Calculated properties

Compound; Case; Functional; Remark; Zn 2p core-level binding energy shift relative to the Zn average in the defect-free film [eV]
amorphous InGaZnO4; "Zn atom (neighbours O at 1.95, 1.97 and 2.00 Å; H at 1.63 Å; nearest metal Ga at 2.83 Å; 1.63 Å from the defect) at an O vacancy holding two H (charge 0; as two H on metals; the missing O was bonded to 1 In, 1 Ga and 1 Zn; nearest metals Ga at 1.8 Å, Zn at 2.2 Å, In at 2.3 Å, Zn at 2.8 Å and Ga at 3.6 Å)"; HSE06 ΔSCF on r2SCAN geometries; "not checked against measurements; a learned potential made the glass; includes a lasting rearrangement of the glass"; 0.19